CN3VW3 (#8) by PBEsol → average nearest-neighbor distance at the 4-coordinate V site 1.983 Å
C10HfSi8V (#8) by PBE → average nearest-neighbor distance at the 4-coordinate V site 1.991 Å